Calculated properties

AsGaMg(100) slab (space group C2, #5), 11.1 Å film by r2SCAN => surface energy per unit area 0.55 J/m^2
C2NZr3(10-10) slab (space group P-3m1, #164), 11.4 Å film by HSE06 (remark: doubtful: it includes the strain energy of another functional's geometry) => surface energy per unit area 3.92 J/m^2